* polar orthorhombic (Pca21) ZrO2 with Nd on 6.25% of the cation sites and compensating vacancies on 1.56% of the O sites, (111) film at +2% biaxial strain, one quasi-random Zr30Nd2O63 cell: r²SCAN+rVV10 mean Born effective charge of Nd 4.16 e, mean Born effective charge of Zr 5.35 e, mean Born effective charge of O -2.68 e
* interstitial Ti in p-OSG (SiCOH), CH3/Si = 2/3, charge +1, mean over cells: r²SCAN (remark: not checked against measurements; the glass is a bond-switching model; a lower path may be missing; an electronic state is unsure) barrier to migrate 10 Å from its lowest site 1.85 eV
* InP (F-43m) with Zr on 3.12% of the In sites (6.1×10²⁰ cm⁻³), periodic array of neutral dopants, at the undoped r2SCAN+rVV10 lattice, site symmetry -42m, no spin-orbit coupling: r²SCAN (remark: not checked against measurements; another form is close in energy, and other methods may prefer it; the band is ill-defined at some k-points; dopant states pin the Fermi level, so the carrier count is an estimate) band velocity relative to the undoped band's (corrected for the array's band folding, conduction band, at the level that one electron per dopant would reach) 0.79
* In-Zn-O in the amorphous phase (In:Zn at. ratio 1:2), Zn atom (bonded to 4 O; 3.08 Å from the defect) at an O vacancy (charge +2; the missing O was bonded to 2 In and 2 Zn; nearest metals Zn at 2.2 Å, Zn at 2.7 Å, In at 2.8 Å, In at 3.0 Å and Zn at 3.1 Å): HSE06 on r²SCAN geometries (remark: such values missed their lab check; a learned potential made the glass) quadrupole coupling C_Q of ⁶⁷Zn -18.1 MHz
* hafnium zirconate (space group Pc), Mg substitutional on Hf paired with a Ta substitutional on Hf, polar orthorhombic phase, Hf and Zr in alternate (001) planes, charge -2, spin 1/2, about C1 symmetry, nucleus: Mg with 6 O at 2.07 to 2.30 Å, part of the defect, 3.59 Å from the atom with the most spin: HSE net spin on the atom (in its Voronoi cell) 0.000 electrons
* Al3Zr (space group I4/mmm), free-standing 0.96 nm diameter [110] nanowire, D023 structure, 24 atoms per repeat, as Al18Zr6: r²SCAN share of the bulk's bonds lost in the ideal cut (bonds of up to 3.4 Å) 28 %, share of undercoordinated atoms in the ideal cut 75 %
* Ga-Zn-O in the amorphous phase (Ga:Zn at. ratio 2:1), Ga atom (neighbours O at 1.82, 1.87 and 1.88 Å; H at 1.54 Å; nearest metal Ga at 2.72 Å; 1.54 Å from the defect) at an O vacancy with one H 3.5 Å away (charge -1; as H on metal; the missing O was bonded to 2 Ga and 1 Zn; the metals nearest to the vacant site are Ga at 1.3 Å, Ga at 1.8 Å, Zn at 2.1 Å, Ga at 3.2 Å and Ga at 3.5 Å): LAK ΔSCF on r²SCAN geometries (remark: not checked against measurements; a learned potential made the glass; metals trap two of the electrons; without the cell's charged background, about 0.2 eV higher per unit of positive charge) core-level Ga 2p binding-energy shift (relative to its element's mean in the defect-free film) -0.45 eV
* P42/nmc tetragonal HfO₂:(Gd,F), Gd on 6.25% of cation sites, F on 3.12% of anion sites, stress-free, one quasi-random Hf30Gd2O62F2 cell: r²SCAN+rVV10 (remark: this method missed its lab check) energy relative to the polar Pca21 phase 68.0 meV per formula unit
* rearranged form of bare monoclinic HfO2(001), then modified (O replaced by 2 Br: 0.9 per nm²), recoil ejection of HfBr from the surface, kick along the outward normal to the group HfBr as a whole with ligands that it shared with its neighbours, which has 5 Hf-O and 2 Br-Hf bonds to the surface and whose Hf lies 1.92 Å below the highest atom, 1.06 nm² cell at 0 K, one trajectory after a recoil of 20.49 eV, the departing fragment being the kicked atoms with any ligands that hung on them, less any that have broken away: r²SCAN molecular dynamics rise of the departing fragment (at 115.91 fs) 3.53 Å, rise of the departing fragment (at 140.32 fs) 4.01 Å, rise of the departing fragment (at 167.04 fs) 4.51 Å, rise of the departing fragment (at 197.45 fs) 5.01 Å, rise of the departing fragment (at 236.13 fs) 5.52 Å, rise of the departing fragment (at 278.13 fs) 6.01 Å
* dinickel silicide (space group Pnma), vanadium substitutional on Si: r²SCAN (remark: not checked against measurements) solution energy (against bulk V and bulk Si) 1.48 eV
* lead zirconate titanate 50/50 (space group R3m), Ni substitutional on Ti: r²SCAN with HSE06 band edges (remark: a charge may not be stable; this method missed its lab check on levels) zero phonon line (electron capture at charge -1) 2.78 eV, relaxation energy (electron capture at charge -1) 1.02 eV, mean phonon energy (electron capture at charge -1) 69 meV, classical barrier to nonradiative capture (electron capture at charge -1) 0.75 eV, emission width at 300 K (electron capture at charge -1) 0.67 eV
* reaction Ni(tmeda)Cl2* → NiCl2* + tmeda* on Al/Ni-terminated NiAl(110) precovered with 5.5 C2H5 per nm², 1.64 nm² cell, tmeda: tetramethylethylenediamine: rev-vdW-DF2 (remark: the layer has a lower arrangement that the search missed; the search may have missed a lower arrangement of the layer; DFT didn't follow the whole path) Ni-N distance in the transition state (breaking bond) 2.00 Å, magnitude of the transition state's imaginary frequency (rigid slab) 64 cm-1, net Bader charge on the adsorbate in the transition state -0.63 e, zero-point correction to the forward barrier -0.05 eV
* In DB (neighbors: 2 P, 1 O) near the Al₂O₃/InP(001) interface (In-terminated InP), 0.5 Å into the InP from interface 1, the upper cation-terminated (001) face of InP against Al2O3, total charge 0, reaction: In• + HCl → In-Cl + H: HSE (remark: one path at one site in one model; not checked against measurements) reaction energy from separated reactants to separated products 0.72 eV
* rhodium monosilicide (space group Pnma), Ru in solid solution, rich limits set by the pure elements or spontaneous vacancies, ignoring other compounds: r²SCAN (remark: this method missed its lab check) equilibrium activation energy of diffusion by Rh vacancies, from its most stable site (Rh-rich) 5.75 eV, equilibrium activation energy of diffusion by Rh vacancies, from its most stable site (Si-rich) 4.06 eV
* reaction Rh(EtCp)(CO)2(g) + 5/14 CH3CH(CH3)OH(g) → Rh(s) + 5/7 cyclo[C(CHCH3)CHCHCHCH](g) + 5/14 CH3C(CH2)OH(g) + 2 CH2CO(g): optB88-vdW//rev-vdW-DF2 (remark: this method missed its lab check, putting depositions too far uphill) electronic reaction energy 2.81 eV, reaction free energy with each gas at 1 bar (200 °C) 1.23 eV, reaction free energy with each gas at 1 bar (300 °C) 0.95 eV, reaction free energy with each gas at 1 bar (400 °C) 0.66 eV
* thermal ALD of Ni on Ni(111) from NiCp2, then HCHO, doses: 10 Pa for 2 s then 100 Pa for 10 s, with 5 s purges: a mean-field microkinetic model on r²SCAN+rVV10//rev-vdW-DF2 (worse than guessing on published processes) (remark: this model missed its lab check; the model has no sink for the precursor's carbon, so any that stays limits growth; self-limited growth, with solid C favoured) net Ni growth per cycle (200 °C) 0.32 atoms/nm², net Ni growth per cycle (300 °C) 0.47 atoms/nm²